DFT results

Calculations on monoclinic Sn<sub>5</sub>GeSi<sub>3</sub>C<sub>3</sub> (Cm, #8) (biaxial ε<sub>∥</sub> = +2%, (010) plane) with PBEsol yield a lowest zone-centre optic mode frequency (negative when imaginary) of 69.28 1/cm.